DFT results

trigonal TiZrSSe₃ in P3m1, #156 by rVV10 (remark: without LO-TO splitting) -> top optical phonon 303 cm-1